HSE06+rVV10 on r2SCAN+rVV10 geometries run on Ta adatom on freestanding h-BN monolayer with one B vacancy and 3 O substituents on its rim (remark: not checked against measurements; assumes that the spin changes freely) finished: E_b for penetration through the sheet, from the most stable site = 1.81 eV
r2SCAN+rVV10 run on one Al atom on free-standing monolayer 1H-MoSe2 with two neighbouring empty Se columns (remark: not checked against measurements; leaving the opening costs more) finished: E_b for penetration through the sheet, from the most stable site = 0.26 eV
r2SCAN+rVV10 on rev-vdW-DF2 geometries run on one Ir atom on a free-standing 1H-TaS2 sheet with an O impurity on one S site of the upper surface (remark: not checked against measurements; noisy, as this method makes the sheet falsely magnetic) finished: E_b for penetration through the sheet, from the most stable site = 3.46 eV
rev-vdW-DF2 on r2SCAN+rVV10 geometries run on isolated Hf atom on defective free-standing ML 1T-SnS2 (one V_S, upper S sublayer) (remark: not checked against measurements; may not be converged; the highest hop lies on one face, not in the crossing; a lower state that displaces an atom of the sheet isn't counted) finished: E_b for penetration through the sheet, from the most stable site = 3.14 eV
HSE06+rVV10 on r2SCAN+rVV10 geometries run on one Al atom on free-standing monolayer 1H-WSe2 with a vacancy of one W and three of its Se neighbours (cut from the upper face) (remark: not checked against measurements; leaving the opening costs more) finished: E_b for penetration through the sheet, from the most stable site = 1.73 eV
HSE06+rVV10 on r2SCAN+rVV10 geometries run on one Zr adatom on free-standing monolayer 1H-MoS2 with a 21.8° pentagon-heptagon tilt boundary containing S-S bonds (remark: not checked against measurements; leaving the opening costs more) finished: E_b for penetration through the sheet, from the most stable site = 2.01 eV
rev-vdW-DF2 on r2SCAN+rVV10 geometries run on Sb adatom on free-standing 1L 1H-MoS2 with one V_Mo point defect (remark: not checked against measurements; assumes that the spin changes freely; leaving the opening costs more) finished: E_b for penetration through the sheet, from the most stable site = 2.39 eV
HSE06+rVV10 on r2SCAN+rVV10 geometries run on one Li atom on suspended single-layer 1H-MoSe2 with a vacancy cluster of one Mo plus its six nearest-neighbour Se atoms (remark: not checked against measurements; the top is a crossing of two electronic states; the empty opening is metastable; assumes that the spin changes freely; leaving the opening costs more) finished: E_b for penetration through the sheet, from the most stable site = 0.05 eV
HSE06+rVV10 on r2SCAN+rVV10 geometries run on one Au atom on free-standing pristine monolayer GaSe (remark: not checked against measurements; may not be converged) finished: E_b for penetration through the sheet, from the most stable site = 1.49 eV
r2SCAN+rVV10 run on Mn/h-BN free-standing monolayer with a pentagon-heptagon grain boundary, tilt angle 21.8°, homoelemental N-N bonds (one Mn atom) (remark: not checked against measurements) finished: E_b for penetration through the sheet, from the most stable site = 1.86 eV
RPBE on r2SCAN+rVV10 geometries run on one Mo atom on free-standing monolayer 1H-MoS2 with O in place of both S atoms of one column (remark: not checked against measurements; assumes that the spin changes freely) finished: E_b for penetration through the sheet, from the most stable site = 3.70 eV
HSE06+rVV10 on r2SCAN+rVV10 geometries run on Ru adatom on free-standing 1L 1H-MoS2 with one V_Mo point defect (remark: not checked against measurements; leaving the opening costs more) finished: E_b for penetration through the sheet, from the most stable site = 5.95 eV
rev-vdW-DF2 on r2SCAN+rVV10 geometries run on In adatom on free-standing 1L 1H-MoS2 with one V_Mo point defect (remark: not checked against measurements; leaving the opening costs more) finished: E_b for penetration through the sheet, from the most stable site = 1.18 eV
rev-vdW-DF2 on r2SCAN+rVV10 geometries run on one Cr atom on suspended single-layer 1H-MoSe2 with a vacancy cluster of one Mo plus its six nearest-neighbour Se atoms (remark: not checked against measurements; the empty opening is metastable; assumes that the spin changes freely; leaving the opening costs more; a lower state that displaces an atom of the sheet isn't counted) finished: E_b for penetration through the sheet, from the most stable site = 0.27 eV
rev-vdW-DF2 on r2SCAN+rVV10 geometries run on one Fe adatom on free-standing monolayer 1H-MoS2 with a 21.8° pentagon-heptagon tilt boundary containing S-S bonds (remark: not checked against measurements; leaving the opening costs more) finished: E_b for penetration through the sheet, from the most stable site = 1.10 eV
RPBE on r2SCAN+rVV10 geometries run on Mg/InSe monolayer with one upper-face Se monovacancy (one Mg atom, no substrate) (remark: not checked against measurements; leaving the opening costs more; a lower state that displaces an atom of the sheet isn't counted) finished: E_b for penetration through the sheet, from the most stable site = 1.08 eV
HSE06+rVV10 on r2SCAN+rVV10 geometries run on Co/InSe monolayer with one upper-face Se monovacancy (one Co atom, no substrate) (remark: not checked against measurements) finished: E_b for penetration through the sheet, from the most stable site = 1.67 eV
HSE06+rVV10 on r2SCAN+rVV10 geometries run on W/GaSe monolayer with one upper-face Se monovacancy (one W atom, no substrate) (remark: not checked against measurements; assumes that the spin changes freely; leaving the opening costs more) finished: E_b for penetration through the sheet, from the most stable site = 5.28 eV
rev-vdW-DF2 on r2SCAN+rVV10 geometries run on isolated Mn atom on defective free-standing ML 1T-SnS2 (one V_S, upper S sublayer) (remark: not checked against measurements; assumes that the spin changes freely; a lower state that displaces an atom of the sheet isn't counted) finished: E_b for penetration through the sheet, from the most stable site = 0.97 eV
HSE06+rVV10 on r2SCAN+rVV10 geometries run on one Pd adatom on free-standing monolayer 1H-MoS2 with a 21.8° pentagon-heptagon tilt boundary containing S-S bonds (remark: not checked against measurements; assumes that the spin changes freely; leaving the opening costs more) finished: E_b for penetration through the sheet, from the most stable site = 1.44 eV
HSE06+rVV10 on r2SCAN+rVV10 geometries run on one Ir adatom on free-standing monolayer 1H-MoS2 with a 21.8° pentagon-heptagon tilt boundary containing S-S bonds (remark: not checked against measurements; the path didn't fully converge; assumes that the spin changes freely; leaving the opening costs more) finished: E_b for penetration through the sheet, from the most stable site = 2.29 eV
RPBE on r2SCAN+rVV10 geometries run on one Ru atom on free-standing monolayer InSe with one Se vacancy in the upper face (remark: not checked against measurements; assumes that the spin changes freely; leaving the opening costs more) finished: E_b for penetration through the sheet, from the most stable site = 3.95 eV
RPBE on r2SCAN+rVV10 geometries run on one Ni atom on free-standing pristine monolayer InSe (remark: not checked against measurements) finished: E_b for penetration through the sheet, from the most stable site = 1.40 eV
r2SCAN+rVV10 run on single Hf atom on a freestanding hexagonal-phase SiO2 bilayer, pristine (remark: not checked against measurements; assumes that the spin changes freely; a lower state that displaces an atom of the sheet isn't counted) finished: E_b for penetration through the sheet, from the most stable site = 2.52 eV